zirconium(IV) oxide (ZrO2) (No. 137), conduction-band electrons; r2SCAN with spin–orbit coupling; Seebeck coefficient at 300 K and a carrier concentration of 1e+18 cm⁻³: -491 μV/K; Seebeck coefficient at 300 K and a carrier concentration of 1e+19 cm⁻³: -296 μV/K; Seebeck coefficient at 300 K and a carrier concentration of 1e+20 cm⁻³: -123 μV/K; Seebeck coefficient at 300 K and a carrier concentration of 1e+21 cm⁻³: -43 μV/K
Hf1 N3 P1 (No. 15), conduction-band electrons; r2SCAN with spin–orbit coupling; Seebeck coefficient at 300 K and a carrier concentration of 1e+18 cm⁻³: -606 μV/K; Seebeck coefficient at 300 K and a carrier concentration of 1e+19 cm⁻³: -409 μV/K; Seebeck coefficient at 300 K and a carrier concentration of 1e+20 cm⁻³: -220 μV/K; Seebeck coefficient at 300 K and a carrier concentration of 1e+21 cm⁻³: -52 μV/K
ThB2O5 (C2/c), electrons; r2SCAN with spin–orbit coupling (remark: The electrons are so heavy that they may hop rather than move in bands, which the calculation assumes); Seebeck coefficient at 300 K and a carrier concentration of 1e+18 cm⁻³: -801 μV/K; Seebeck coefficient at 300 K and a carrier concentration of 1e+19 cm⁻³: -603 μV/K; Seebeck coefficient at 300 K and a carrier concentration of 1e+20 cm⁻³: -405 μV/K; Seebeck coefficient at 300 K and a carrier concentration of 1e+21 cm⁻³: -206 μV/K
Al2 Ba1 Mg2 N4 (No. 8), conduction-band electrons; HSE06 with spin–orbit coupling; Seebeck coefficient at 300 K and a carrier concentration of 1e+18 cm⁻³: -499 μV/K; Seebeck coefficient at 300 K and a carrier concentration of 1e+19 cm⁻³: -303 μV/K; Seebeck coefficient at 300 K and a carrier concentration of 1e+20 cm⁻³: -128 μV/K; Seebeck coefficient at 300 K and a carrier concentration of 1e+21 cm⁻³: -38 μV/K
Sb1 Sc1 Se3 (No. 160), conduction-band electrons; r2SCAN with spin–orbit coupling (remark: The undoped crystal's own electrons and holes change the coefficient by 10 μV/K or more up to 10¹⁸ per cm³ at 900 K, and the second set's often at heavier doping and lower temperature too. Those values hang on the gap, and on giving electrons and holes the same relaxation time. r2SCAN usually makes a gap too narrow. HSE06 gives these bands a gap of 0.98 eV); Seebeck coefficient at 300 K and a carrier concentration of 1e+18 cm⁻³: -444 μV/K; Seebeck coefficient at 300 K and a carrier concentration of 1e+19 cm⁻³: -249 μV/K; Seebeck coefficient at 300 K and a carrier concentration of 1e+20 cm⁻³: -97 μV/K; Seebeck coefficient at 300 K and a carrier concentration of 1e+21 cm⁻³: -61 μV/K
SrGeO3 (P-1), electrons; r2SCAN with spin–orbit coupling; Seebeck coefficient at 300 K and a carrier concentration of 1e+18 cm⁻³: -385 μV/K; Seebeck coefficient at 300 K and a carrier concentration of 1e+19 cm⁻³: -196 μV/K; Seebeck coefficient at 300 K and a carrier concentration of 1e+20 cm⁻³: -60 μV/K
Sc1 Se3 Sn1 (No. 36), hole carriers; r2SCAN with spin–orbit coupling (remark: The undoped crystal's own electrons and holes change the coefficient by 10 μV/K or more up to 10²¹ per cm³ at 300 K, up to 10²¹ at 600 K and up to 10²¹ at 900 K, and the second set's often at heavier doping and lower temperature too. Those values, of which some even have their sign reversed, hang on the overlap, and on giving electrons and holes the same relaxation time. r2SCAN can close a real gap. HSE06 gives these bands no gap); Seebeck coefficient at 300 K and a carrier concentration of 1e+18 cm⁻³: 2 μV/K; Seebeck coefficient at 300 K and a carrier concentration of 1e+19 cm⁻³: 2 μV/K; Seebeck coefficient at 300 K and a carrier concentration of 1e+20 cm⁻³: 1 μV/K; Seebeck coefficient at 300 K and a carrier concentration of 1e+21 cm⁻³: -1 μV/K
Ca1 K1 O9 P3 (No. 188), hole carriers; r2SCAN with spin–orbit coupling; Seebeck coefficient at 300 K and a carrier concentration of 1e+18 cm⁻³: 722 μV/K; Seebeck coefficient at 300 K and a carrier concentration of 1e+19 cm⁻³: 524 μV/K; Seebeck coefficient at 300 K and a carrier concentration of 1e+20 cm⁻³: 326 μV/K; Seebeck coefficient at 300 K and a carrier concentration of 1e+21 cm⁻³: 131 μV/K
Sn2SeS3 (Cm), holes; HSE06 with spin–orbit coupling; Seebeck coefficient at 300 K and a carrier concentration of 1e+18 cm⁻³: 613 μV/K; Seebeck coefficient at 300 K and a carrier concentration of 1e+19 cm⁻³: 415 μV/K; Seebeck coefficient at 300 K and a carrier concentration of 1e+20 cm⁻³: 220 μV/K; Seebeck coefficient at 300 K and a carrier concentration of 1e+21 cm⁻³: 61 μV/K
LGS (La3Ga5SiO14) (No. 143), hole carriers; r2SCAN with spin–orbit coupling (remark: The holes are so heavy that they may hop rather than move in bands, which the calculation assumes); Seebeck coefficient at 300 K and a carrier concentration of 1e+18 cm⁻³: 763 μV/K; Seebeck coefficient at 300 K and a carrier concentration of 1e+19 cm⁻³: 564 μV/K; Seebeck coefficient at 300 K and a carrier concentration of 1e+20 cm⁻³: 366 μV/K; Seebeck coefficient at 300 K and a carrier concentration of 1e+21 cm⁻³: 166 μV/K
MgHfPd2Bi2 (I-42d), electrons; r2SCAN with spin–orbit coupling (remark: The undoped crystal's own electrons and holes change the coefficient by 10 μV/K or more up to 10¹⁹ per cm³ at 300 K, up to 10²⁰ at 600 K and up to 10²⁰ at 900 K, and the second set's often at heavier doping and lower temperature too. Those values, of which some even have their sign reversed, hang on the overlap, and on giving electrons and holes the same relaxation time. HSE06 gives these bands no gap); Seebeck coefficient at 300 K and a carrier concentration of 1e+18 cm⁻³: 32 μV/K; Seebeck coefficient at 300 K and a carrier concentration of 1e+19 cm⁻³: -4 μV/K; Seebeck coefficient at 300 K and a carrier concentration of 1e+20 cm⁻³: -88 μV/K; Seebeck coefficient at 300 K and a carrier concentration of 1e+21 cm⁻³: -59 μV/K
Cu3 S1 Te3 V1 (No. 160), hole carriers; HSE06 with spin–orbit coupling; Seebeck coefficient at 300 K and a carrier concentration of 1e+18 cm⁻³: 378 μV/K; Seebeck coefficient at 300 K and a carrier concentration of 1e+19 cm⁻³: 188 μV/K; Seebeck coefficient at 300 K and a carrier concentration of 1e+20 cm⁻³: 61 μV/K; Seebeck coefficient at 300 K and a carrier concentration of 1e+21 cm⁻³: 41 μV/K
Cu2 La1 O2 Se2 Y1 (No. 99), conduction-band electrons; r2SCAN with spin–orbit coupling; Seebeck coefficient at 300 K and a carrier concentration of 1e+18 cm⁻³: -353 μV/K; Seebeck coefficient at 300 K and a carrier concentration of 1e+19 cm⁻³: -169 μV/K; Seebeck coefficient at 300 K and a carrier concentration of 1e+20 cm⁻³: -57 μV/K; Seebeck coefficient at 300 K and a carrier concentration of 1e+21 cm⁻³: -50 μV/K
Cl3 Nb1 Se1 (No. 13), hole carriers; HSE06 with spin–orbit coupling; Seebeck coefficient at 300 K and a carrier concentration of 1e+18 cm⁻³: 572 μV/K; Seebeck coefficient at 300 K and a carrier concentration of 1e+19 cm⁻³: 375 μV/K; Seebeck coefficient at 300 K and a carrier concentration of 1e+20 cm⁻³: 188 μV/K; Seebeck coefficient at 300 K and a carrier concentration of 1e+21 cm⁻³: 57 μV/K
Ag2 O6 Te1 Zn2 (No. 12), conduction-band electrons; HSE06 with spin–orbit coupling; Seebeck coefficient at 300 K and a carrier concentration of 1e+18 cm⁻³: -384 μV/K; Seebeck coefficient at 300 K and a carrier concentration of 1e+19 cm⁻³: -196 μV/K; Seebeck coefficient at 300 K and a carrier concentration of 1e+20 cm⁻³: -60 μV/K
Ba4 C2 Cu1 Li1 O10 (No. 121), conduction-band electrons; r2SCAN with spin–orbit coupling; Seebeck coefficient at 300 K and a carrier concentration of 1e+18 cm⁻³: -627 μV/K; Seebeck coefficient at 300 K and a carrier concentration of 1e+19 cm⁻³: -429 μV/K; Seebeck coefficient at 300 K and a carrier concentration of 1e+20 cm⁻³: -231 μV/K; Seebeck coefficient at 300 K and a carrier concentration of 1e+21 cm⁻³: -54 μV/K
calcio-olivine (calcium orthosilicate), conduction-band electrons; r2SCAN with spin–orbit coupling; Seebeck coefficient at 300 K and a carrier concentration of 1e+18 cm⁻³: -425 μV/K; Seebeck coefficient at 300 K and a carrier concentration of 1e+19 cm⁻³: -232 μV/K; Seebeck coefficient at 300 K and a carrier concentration of 1e+20 cm⁻³: -78 μV/K
NaSnP (P63mc), holes; r2SCAN with spin–orbit coupling (remark: The undoped crystal's own electrons and holes change the coefficient by 10 μV/K or more up to 10¹⁹ per cm³ at 900 K, and the second set's often at heavier doping and lower temperature too. Those values hang on the gap, and on giving electrons and holes the same relaxation time. r2SCAN usually makes a gap too narrow. HSE06 gives these bands a gap of 1.04 eV); Seebeck coefficient at 300 K and a carrier concentration of 1e+18 cm⁻³: 571 μV/K; Seebeck coefficient at 300 K and a carrier concentration of 1e+19 cm⁻³: 373 μV/K; Seebeck coefficient at 300 K and a carrier concentration of 1e+20 cm⁻³: 175 μV/K; Seebeck coefficient at 300 K and a carrier concentration of 1e+21 cm⁻³: 32 μV/K
HfZrGe2O8 (I-4m2), holes; r2SCAN with spin–orbit coupling; Seebeck coefficient at 300 K and a carrier concentration of 1e+18 cm⁻³: 700 μV/K; Seebeck coefficient at 300 K and a carrier concentration of 1e+19 cm⁻³: 502 μV/K; Seebeck coefficient at 300 K and a carrier concentration of 1e+20 cm⁻³: 310 μV/K; Seebeck coefficient at 300 K and a carrier concentration of 1e+21 cm⁻³: 148 μV/K
Al2 H3 O7 P1 (No. 12), hole carriers; HSE06 with spin–orbit coupling; Seebeck coefficient at 300 K and a carrier concentration of 1e+18 cm⁻³: 714 μV/K; Seebeck coefficient at 300 K and a carrier concentration of 1e+19 cm⁻³: 516 μV/K; Seebeck coefficient at 300 K and a carrier concentration of 1e+20 cm⁻³: 318 μV/K; Seebeck coefficient at 300 K and a carrier concentration of 1e+21 cm⁻³: 132 μV/K
B1 scandium monophosphide, conduction-band electrons; r2SCAN with spin–orbit coupling (remark: The undoped crystal's own electrons and holes change the coefficient by 10 μV/K or more up to 10²¹ per cm³ at 300 K, up to 10²¹ at 600 K and up to 10²¹ at 900 K, and the second set's often at heavier doping and lower temperature too. Those values hang on the overlap, and on giving electrons and holes the same relaxation time. r2SCAN can close a real gap. HSE06 gives these bands no gap); Seebeck coefficient at 300 K and a carrier concentration of 1e+18 cm⁻³: -4 μV/K; Seebeck coefficient at 300 K and a carrier concentration of 1e+19 cm⁻³: -4 μV/K; Seebeck coefficient at 300 K and a carrier concentration of 1e+20 cm⁻³: -4 μV/K; Seebeck coefficient at 300 K and a carrier concentration of 1e+21 cm⁻³: -7 μV/K
PbZrS3 (Pnma), electrons; HSE06 with spin–orbit coupling; Seebeck coefficient at 300 K and a carrier concentration of 1e+18 cm⁻³: -617 μV/K; Seebeck coefficient at 300 K and a carrier concentration of 1e+19 cm⁻³: -419 μV/K; Seebeck coefficient at 300 K and a carrier concentration of 1e+20 cm⁻³: -226 μV/K; Seebeck coefficient at 300 K and a carrier concentration of 1e+21 cm⁻³: -62 μV/K
Sb3 Sc1 Te6 (No. 166), conduction-band electrons; HSE06 with spin–orbit coupling; Seebeck coefficient at 300 K and a carrier concentration of 1e+18 cm⁻³: -500 μV/K; Seebeck coefficient at 300 K and a carrier concentration of 1e+19 cm⁻³: -305 μV/K; Seebeck coefficient at 300 K and a carrier concentration of 1e+20 cm⁻³: -129 μV/K; Seebeck coefficient at 300 K and a carrier concentration of 1e+21 cm⁻³: -40 μV/K
O6 Ti1 Zr2 (No. 136), hole carriers; r2SCAN with spin–orbit coupling; Seebeck coefficient at 300 K and a carrier concentration of 1e+18 cm⁻³: 582 μV/K; Seebeck coefficient at 300 K and a carrier concentration of 1e+19 cm⁻³: 385 μV/K; Seebeck coefficient at 300 K and a carrier concentration of 1e+20 cm⁻³: 196 μV/K; Seebeck coefficient at 300 K and a carrier concentration of 1e+21 cm⁻³: 55 μV/K